First-principles data

[optB88-vdW//r2SCAN+rVV10] clean (111) facet of Pt, reaction Ru(dmpd)2 → C14H21Ru* + H* (by C-H scission; Ru(dmpd)2 = bis(2,4-dimethylpentadienyl)ruthenium), lateral cell area: 1.07 nm² (remark: not checked against measurements; its electronic state is in doubt): reaction energy (from the separated reactants to the adsorbed products) = -1.75 eV
[optB88-vdW//r2SCAN+rVV10] bare TiN(100) surface, reaction [C4H9S]* + GaMe3 → Me* + [C4H9S]GaMe2 (GaMe3 = trimethylgallium) at a full inhibitor layer of butanethiol (bound by BuSH → C4H9S* + ½ H2; 5.6 per nm²), less one molecule per cell,, lateral cell area: 1.78 nm² (remark: not checked against measurements; from a constrained structure, not a true saddle; the products lie above the transition state; the reference layer relaxed to a lower form; the top may be a constrained point on the way into the layer): transition-state energy (relative to the separated reactants) = 0.52 eV